Computed values

1. monoclinic HfO<sub>2</sub>, pair made of O-site F and Hf-site Nb (F<sub>O</sub>–Nb<sub>Hf</sub>), charge +1, spin 1/2, on the O site with 3 Hf at a mean 2.08 Å, about C1 symmetry, nucleus: Nb with 6 O at 1.99 to 2.21 Å and 1 F at 2.22 Å, part of the defect and with the most spin: HSE Voronoi spin population of the atom 0.788 electrons, spin-up minus spin-down s occupation in the atom's PAW sphere 0.005 electrons, p contribution to the site's PAW-sphere spin magnetisation 0.007 electrons, atomic d spin population ρ<sub>d</sub> (PAW sphere) 0.772 electrons
2. amorphous SiO2 with 4.1 OH per nm², reaction O-H* + O-Ti(C5H5)(NMe2)2* → (O)2Ti(C5H5)(NMe2)* + HNMe2 (later ligand exchange; following O-H* + TiCp(NMe2)3 → O-Ti(C5H5)(NMe2)2* + HNMe2; the grafted Ti is bonded to one O of the surface), 1.45 nm² cell: HSE06-D3(BJ)//r2SCAN+rVV10 with a ωB97M-V cluster correction (remark: r2SCAN+rVV10 missed its lab check on barriers; one patch of a glass that a learned potential made) activation energy 0.34 eV, E<sub>a</sub>,rev (from adsorbed products) 0.80 eV, overall barrier height including desorption, max(E<sub>j</sub> − E<sub>i</sub>) over all states i and later states j 0.41 eV
3. amorphous InGaZnO4 of low density (5.53 g/cm³), O atom (bonded to 1 Ga and 2 Zn; 3.21 Å from the defect) (the higher in coupling of 2 such) at two interstitial H from a split H2 (charge 0; as one H on metal and a hydroxyl; the metals nearest to either H are Zn at 1.7 Å, Zn at 1.7 Å, Zn at 2.3 Å, Ga at 2.4 Å and Ga at 2.6 Å): LAK on r2SCAN geometries (remark: such values missed their lab check; a learned potential made the glass) ¹⁷O quadrupole coupling constant (C_Q) 5.24 MHz
4. F/Si(100)-(2×1) with F-Si-Si-F dimers, etch step (*Si)2SiF2 + Cl2(g) → (*Si)SiClF2 + *SiCl (Cl2 breaking the Si-Si back bond; once the site has reacted with 1 F2), 1.18 nm² slab model: transition-state theory on HSE06-D3(BJ)//r2SCAN+rVV10 (remark: r2SCAN+rVV10 missed its lab check on barriers; a lower path may exist; for an etchant aimed at that atom, though a free one may go elsewhere) log10 of the reaction rate per free site in s⁻¹ from the gas phase at 1 Torr and 25 °C -9.2, log10 of the reaction rate per free site in s⁻¹ from the gas phase at 1 Torr and 250 °C -4.2, log10 of the reaction rate per free site in s⁻¹ from the gas phase at 1 Torr and 600 °C -1.4, log10 k (k in s⁻¹, reaction from the adsorbed state, 25 °C) -2.8, log10 k (k in s⁻¹, reaction from the adsorbed state, 250 °C) 3.5
5. clean α-Al<sub>2</sub>O<sub>3</sub>(0001) surface, ordered monolayer of the carboxylic acid C7HF5O2 (R-COOH → RCOO* + H*, R = pentafluorophenyl, H* on a surface anion), Γ = 3.41 molecules nm⁻², 2/cell: optB88-vdW on rev-vdW-DF2 geometries (remark: not checked against measurements) reaction energy per molecule relative to the uncoated surface and gas-phase molecules (negative = favorable) -3.08 eV
6. a-InGaO (In:Ga = 2:1), O atom (bonded to 3 In and 1 Ga; 3.29 Å from the defect) at an O vacancy (charge +2; the missing O was bonded to 3 In and 1 Ga; nearest metals In at 2.4 Å, Ga at 2.5 Å, In at 2.5 Å, In at 2.6 Å and Ga at 3.3 Å): LAK on r2SCAN geometries (remark: such values missed their lab check; a learned potential made the glass; includes a lasting rearrangement of the glass) ¹⁷O quadrupole coupling constant (C_Q) 3.41 MHz
7. pristine Ru(0001), band of the antisymmetric Ru-O stretch of O bonded to C and three Ru (mixed with the skeletal bend at Ru bonded to O and 9 Ru; 2 modes per cell) at the reacting site before the step OMe* → O* + CH3* (earlier: OMe is adsorbed alone), A<sub>cell</sub> = 1.0 nm²: rev-vdW-DF2 (remark: such values missed their lab check in r2SCAN+rVV10) intensity-weighted average harmonic wavenumber 325 cm^-1
8. β-Si<sub>3</sub>N<sub>4</sub>(0001) with a mixed termination of 6.0 NH<sub>2</sub> nm⁻² and 6.0 NH nm⁻², etch step (*N)2(*NH)Hf(NH2) + HF(g) → (*N)2(*NH)HfF + NH3(g) (HF replacing NH2; Hf in place of the reacting Si atom; the site also has a dative bond to *NH), 1.50 nm² slab model: HSE06-D3(BJ)//r2SCAN+rVV10 (remark: r2SCAN+rVV10 missed its lab check on barriers; a higher saddle may lie on the way; the saddle covers only a later part of the step; the saddle may be that of another motion) energy barrier measured from the path's initial state 0.20 eV, transition state energy E<sub>TS</sub> referenced to the free reactants -1.53 eV, maximum energy increase from any state to any later state along the reaction path, counting desorption 0.47 eV
9. 4H polytype of SiC (P6₃mc) with manganese substituted for 2.78% of its silicon atoms (1.3×10²¹ dopants per cm³), periodic supercell, dopant charge state q = 0, k site next to 4 C, undoped r2SCAN cell parameters, site point group 3m, SOC not included: LAK on r2SCAN geometries (remark: not checked against measurements; another form is close in energy, and other methods may prefer it) ΔE<sub>VBM</sub> (doped minus undoped, host cores aligned) -0.106 eV, fraction of spectral weight preserved at the valence band edge 84 %, Mn contribution to the valence band maximum 1.7 %, minority-minus-majority spin splitting of the valence band maximum (VBM) 0.035 eV
10. a-InGaZnO (In:Ga:Zn = 2:3:1), metal with a share of the trapped electrons at interstitial H (charge -1; with two electrons trapped on metals): HSE06 ΔSCF on r2SCAN geometries (remark: not checked against measurements; a learned potential made the glass; without the cell's charged background, about 0.2 eV higher per unit of positive charge; some sites may ionize in a larger cell; some sites include a lasting rearrangement of the glass; most sites are probably less stable than at charge +1) average Zn 2p chemical shift at 4 zinc sites from the mean zinc binding energy in the defect-free film -0.46 eV, ΔE<sub>B</sub>(Zn 2p) relative to the Zn average in the defect-free film (minimum of 4 Zn sites) -0.76 eV, shift in Zn 2p core-electron binding energy (ΔCEBE) from the Zn average of the film without defects, maximum of 4 zinc sites 0.18 eV
11. bare wurtzite ZnO(10-10), reaction NH3 → NH2* + H* (dissociative adsorption), lateral cell size 1.34 nm²: transition-state theory on r2SCAN+rVV10 (remark: this method missed its lab check on barriers) base-10 logarithm of the forward reaction rate constant (s⁻¹) from the adsorbed complex at 100 °C 2.5, base-10 logarithm of the forward reaction rate constant (s⁻¹) from the adsorbed complex at 200 °C 4.7, base-10 logarithm of the forward reaction rate constant (s⁻¹) from the adsorbed complex at 300 °C 6.2, base-10 logarithm of the forward reaction rate constant (s⁻¹) from the adsorbed complex at 400 °C 7.2